DFT results

A Zr dopant on a Hf site next to a Si dopant on a Hf site in ferroelectric orthorhombic hafnium dioxide (charge -1, spin 1/2, about C1 symmetry, nucleus: Hf with 7 O at 2.11 to 2.25 Å, 3.28 Å from the atom with the most spin) was studied in r2SCAN on HSE06 geometries (remark: the electron may be partly the host's own; the isotropic part lacks core polarization), where its isotropic ¹⁷⁷Hf hyperfine coupling a equals 10.4 MHz and its axial ¹⁷⁷Hf hyperfine coupling b (A∥ = a + 2b) equals 0.72 MHz.